First-principles data

GeIn2 [Fm-3m] was studied in GGA-PBEsol, where its B_0 equals 50 GPa.